DFT (r2SCAN) run on Au2GaSn2 (Cmc21), Al substituting for Ga, 1 in 6 finished: density of states within about 0.4 eV of the Fermi energy = 0.264 states/eV per atom
hybrid DFT (HSE06) run on tetragonal GdCuOSe (P4/nmm) finished: net magnetic moment μ = 1.75 μB/atom
DFT (PBEsol) run on tetragonal BaNb₇O₉ (P4/mmm), Bi_Nb (site 3 of 3), 1 in every 14 substituted finished: density of states within about 0.4 eV of the Fermi energy = 0.292 states/eV per atom
OFR2 run on trigonal Hf₆PtTe₂ (P31m), Te_Hf (q = 0) (11-fold site), 27-atom supercell, elemental reference states (remark: doubtful: it includes the strain energy of another functional's geometry) finished: E_form = 0.86 eV
DFT-LDA run on InGa4AsSb4 (Cm), neutral Ga vacancy (next to 1 As and 3 Sb), 30-atom cell, from the pure elements (remark: doubtful: it includes the strain energy of another functional's geometry) finished: E_form = 2.45 eV
HISS run on BaPtZn (P-6m2), (11-20) surface, 17.5 Å film finished: vacuum work function = 2.74 eV
DFT (r2SCAN) run on tetragonal WPt₁₄Pd (P4/mmm), Ni_Pt (site 1 of 5), 1 in every 28 substituted (remark: doubtful) finished: density of states within about 0.4 eV of the Fermi energy = 1.108 states/eV per atom, total spin moment per cell = 1.921 μB, maximum local spin moment = 1.171 μB
rev-vdW-DF2 run on orthorhombic ordered Sn₀.₆₂₅Ge₀.₃₇₅O (Pmm2) (remark: without LO-TO splitting) finished: maximum zone-center phonon frequency (no LO-TO splitting) = 532 cm^-1
hybrid DFT (HSE06) run on CsH2N (P21/m), (110) surface, 9.6 Å film finished: ionisation energy = 3.59 eV
DFT (r2SCAN) run on CaIn2PbBr6 (R3), neutral Ca-on-In antisite (site 1 of 2), 30-atom cell finished: total spin moment per cell = 1 μB, maximum local spin moment = 0.221 μB
PET-OMAD-S (machine-learned potential) run on W3MoRu12 (Pmm2), neutral W-on-Ru antisite (site 2 of 8), 32-atom cell, from the pure elements finished: E_form = 0.61 eV
TM run on monoclinic ordered Sr₀.₅Ca₀.₅Ni₂F₆ (C2/m) finished: net magnetic moment μ = 0.44 μB/atom
PBEsol+DMFT run on MoAl2 (Cmcm), (001) surface, 5.5 Å film finished: largest lasting magnetic moment of any d shell in the paramagnetic regime = 0.426 μB, max. d-shell μ_inst = 1.841 μB, mass enhancement factor = 1.243
hybrid DFT (HSE06) run on fcc Fe finished: density of states within about 0.4 eV of the Fermi energy = 0.596 states/eV per atom, spin polarization near the Fermi level = -54.85 %, maximum local spin moment = 3.183 μB; vs experiment: ordered moment = 0.7 μB (γ, for Fe, neutron diffraction)
optB86b-vdW+SOC run on (110)-oriented cubic CoV surface (Pm-3m), thickness t = 8.1 Å finished: theoretical E_g = 0.00 eV
N12 run on Cd4HgS4Se (R3m), (11-20) surface, 8.3 Å film finished: E_vac − E_CBM = 4.13 eV
WC run on Mg2Cd3S5 (I-4m2), (100) surface, 6.1 Å film finished: γ_surf = 0.59 J/m^2
PET-OMat-S (machine-learned potential) run on orthorhombic PdAl₂ (Pnma), Ge_Al (10-fold site), 1 in every 16 substituted finished: substitution energy = 0.70 eV
DFT (PBEsol) run on monoclinic ZrTa₅Ru₈Ga₂ (P2/m) finished: ΔE_f = -0.45 eV atom⁻¹
vdW-DF3-opt2 run on orthorhombic InGa₂N₂As (Imm2) finished: density of states within about 0.2 eV of the Fermi energy = 0.143 states/eV per atom
DFT (r2SCAN) run on orthorhombic Pt₆Ir₄AlCo (Amm2) (remark: not the ground state) finished: volume = 14.5 Å³ per atom
DFT-LDA run on (110)-oriented cubic Cs₂NaTiF₆ surface (Fm-3m), thickness t = 9.3 Å finished: E_vac − E_CBM = 2.15 eV
PBE0-1/3 run on tetragonal KTl₂TaSe₄ (I-42m), Vac_Se (q = 0), 32-atom supercell (remark: doubtful) finished: theoretical largest eigenvalue gap in the neighborhood of the Fermi level = 2.166 eV
DFT (PBEsol) run on orthorhombic CrIr₅ (Cmmm), W_Cr, 1 in every 6 substituted finished: density of states within about 0.4 eV of the Fermi energy = 0.843 states/eV per atom, spin polarization near the Fermi level = 14.25 %, total spin moment per cell = 3.896 μB, maximum local spin moment = 1.157 μB
MVS run on scheelite-type BaWO₄ (I4₁/a), Pb_W, with 25% lead finished: total spin moment per cell = 1.998 μB, maximum local spin moment = 0.572 μB
DFT-LDA run on cubic Ba₂Ir₃O₉ (I23), P_O (site 2 of 2), 1 in every 18 substituted finished: density of states within about 0.4 eV of the Fermi energy = 0.499 states/eV per atom
OFR2 run on monoclinic Au₆Ag₂In (C2/m) finished: theoretical E_g = 0.00 eV
N12 run on quartz-type GeO₂, Zn_Ge, 1 in every 9 substituted (remark: doubtful: it includes the strain energy of another functional's geometry) finished: substitution energy = 5.68 eV
r2SCAN+D3(BJ) run on (110)-oriented orthorhombic Cu₂SnS₃ surface (Cmc2₁), thickness t = 11.4 Å finished: theoretical E_g = 0.49 eV
RS-DDH run on monoclinic Zn₂SeMoO₇ (P2₁), N_O (site 6 of 7), 1 in every 28 substituted (remark: doubtful) finished: theoretical largest eigenvalue gap in the neighborhood of the Fermi level = 3.417 eV
DFT-LDA run on Ta₂Rh₂In, (001)-oriented film, roughly 8 angstroms thick, using the ordered phase's crystallographic axes, outermost tantalum atoms replaced by vanadium finished: vacuum work function = 3.35 eV
PET-OMAD-S (machine-learned potential) run on (10-10)-oriented trigonal CaLa₂Te₃ surface (P-3m1), thickness t = 11.7 Å finished: γ_surf = 0.79 J/m^2